## Ge0.867Ru0.133Te (R3m), random alloy
r2SCAN+rVV10 results
ΔEf: 0.02 eV/atom

## Mg3V2O8 (R-3m), Tm replacing Mg (Tm(Mg)), defect formation energy minimized over growth conditions
r2SCAN with HSE06 band edges results
ΔHf (EF = E_VBM + Eg/2): 0.72 eV